First-principles data

formula  symmetry  system  method  remark  eigenvalue of A(³¹P) closest to zero [MHz]  ³¹P hyperfine parameter A$_{yy}$ (principal value of intermediate magnitude) [MHz]  ³¹P principal hyperfine coupling constant (largest in magnitude) [MHz]
zinc-blende GaP  F-43m  vacancy of P, charge -2, spin 1/2, about C2 symmetry, nucleus: P with 4 Ga at 2.36 to 2.58 Å, 4.01 Å from the atom with the most spin, mean of 2 alike  HSE06  this charge is never the stable one; rough, as it's sensitive to the k-mesh; the isotropic part lacks core polarization  70.4  71.7  82.8
InP (indium(III) phosphide)  -  P$_\text{i}$ defect, charge 0, spin 1/2, about Cs symmetry, nucleus: P with 4 In at 2.52 to 2.56 Å, 4.16 Å from the atom with the most spin, mean of 2 alike  HSE06  the isotropic part lacks core polarization  22.9  23.0  34.2